When LaMg2Sb2 (I4/mmm) is calculated with r2SCAN+rVV10, the lanthanum 5d density of states at the Fermi energy per eV per lanthanum atom is 1.01, the lanthanum 4f density of states at the Fermi energy per eV per lanthanum atom is 0.072, the antimony 5s density of states at the Fermi energy per eV per antimony atom is 0.011 and the antimony 5p density of states at the Fermi energy per eV per antimony atom is 0.078.
When Sr2Pd5Ga3 (Ibam) is calculated with r²SCAN, the strontium 4d density of states at the Fermi energy per eV per strontium atom is 0.33, the palladium 4d density of states at the Fermi energy per eV per palladium atom is 0.21, the gallium 4s density of states at the Fermi energy per eV per gallium atom is 0.060 and the gallium 4p density of states at the Fermi energy per eV per gallium atom is 0.50.
When Ag2Au3Al (Cmmm) is calculated with r²SCAN, the silver 4d density of states at the Fermi energy per eV per silver atom is 0.052, the gold 5d density of states at the Fermi energy per eV per gold atom is 0.081 and the aluminum 3p density of states at the Fermi energy per eV per aluminum atom is 0.38.
When PuZrN2Te (P2_1/m) is calculated with r²SCAN, the plutonium 6d density of states at the Fermi energy per eV per plutonium atom is 0.013, the plutonium 5f density of states at the Fermi energy per eV per plutonium atom is 0.39, the zirconium 4d density of states at the Fermi energy per eV per zirconium atom is 0.015, the nitrogen 2p density of states at the Fermi energy per eV per nitrogen atom is 0.008, the tellurium 5s density of states at the Fermi energy per eV per tellurium atom is 0.001 and the tellurium 5p density of states at the Fermi energy per eV per tellurium atom is 0.054.
When Ca7Cu3 (P63mc) is calculated with r²SCAN, the calcium 3d density of states at the Fermi energy per eV per calcium atom is 0.55 and the copper 3d density of states at the Fermi energy per eV per copper atom is 0.045.
We ran r²SCAN on Ni2PdPtGe2 (P4mm) and found that its nickel 3d density of states at the Fermi energy per eV per nickel atom is 0.19, its palladium 4d density of states at the Fermi energy per eV per palladium atom is 0.11, its platinum 5d density of states at the Fermi energy per eV per platinum atom is 0.084, its germanium 4s density of states at the Fermi energy per eV per germanium atom is 0.038 and its germanium 4p density of states at the Fermi energy per eV per germanium atom is 0.14.
We ran r²SCAN on Co3Al9Si (P6_3/mmc) and found that its cobalt 3d density of states at the Fermi energy per eV per cobalt atom is 0.33, its aluminum 3p density of states at the Fermi energy per eV per aluminum atom is 0.14 and its silicon 3p density of states at the Fermi energy per eV per silicon atom is 0.13.
When Y2MgNi2 (P4/mbm) is calculated with r²SCAN, the yttrium 4d density of states at the Fermi energy per eV per yttrium atom is 0.95 and the nickel 3d density of states at the Fermi energy per eV per nickel atom is 0.40.